[vdW-DF] LaAuO (No. 129) (remark: without LO-TO splitting): highest Γ-point phonon frequency = 416 cm^-1
[SevenNet-l3i5 (machine-learned potential)] BaIrF6 (No. 166), ε_biax = -1.5% in the (11-20) plane (remark: without LO-TO splitting): highest Γ-point phonon frequency = 582 cm^-1
[DFT (r2SCAN)] Pb5ZnS5Te (No. 8) (remark: without LO-TO splitting): highest Γ-point phonon frequency = 312 cm^-1
[PET-OMAD-S (machine-learned potential)] Ti2WAl3 (No. 164) (remark: without LO-TO splitting): highest Γ-point phonon frequency = 392 cm^-1
[DFT (r2SCAN)] YAg2Al3 (No. 191) (remark: without LO-TO splitting): highest Γ-point phonon frequency = 427 cm^-1
[DFT (PBEsol)] TiMoSi (No. 69) (remark: without LO-TO splitting): highest Γ-point phonon frequency = 472 cm^-1
[DFT (PBEsol)] V2Ga3 (No. 12) (remark: without LO-TO splitting): highest Γ-point phonon frequency = 284 cm^-1
[r2SCAN+D3(BJ)] K3RbBeP2 (No. 160) (remark: without LO-TO splitting): highest Γ-point phonon frequency = 880 cm^-1